Computed values

DFT (PBEsol) gives La₄GeTeSe₂ (No. 139) a formation energy from the elements of -1.65 eV/atom.
TM predicts that Mg₆TiO₈ (No. 225) has a formation energy from the elements of -2.89 eV/atom.
DFT-LDA gives Be₂PbS₃ (No. 164) (remark: doubtful: it includes the strain energy of another functional's geometry) a formation energy from the elements of -0.54 eV/atom.
DFT (PBEsol) predicts that NbMoCo₄ (No. 216) has a formation energy from the elements of -0.09 eV/atom.
DFT (PBEsol) predicts that MoO₂ (No. 60) has a formation energy from the elements of -2.03 eV/atom. Measurements on MoO2 (monoclinic, P21/c) find a formation enthalpy of -586 kJ/mol (298 K).
hybrid DFT (HSE06) gives Ca₂LuPt₇P₃ (No. 119) a formation energy from the elements of -1.20 eV/atom.
MACE-MPA-0 (machine-learned potential) gives Ta₂NbGe₃C₆ (No. 156) a formation energy from the elements of 0.23 eV/atom.
hybrid DFT (HSE06) gives Ni5AgCu4Sn2 (Cm) a formation energy from the elements of -0.02 eV/atom.
DFT (r2SCAN) predicts that VCu₃ (No. 123) has a formation energy from the elements of 0.06 eV/atom.
PET-OMAD-S (machine-learned potential) predicts that Ag2CdSiS4 (Pmn21) has a formation energy from the elements of -0.47 eV/atom.
DFT (r2SCAN) gives CrFeCo₄Al₂ (No. 166) a formation energy from the elements of -0.31 eV/atom.
DFT (r2SCAN) predicts that Fe₂PbSi (No. 123) (remark: doubtful) has a formation energy from the elements of 0.34 eV/atom.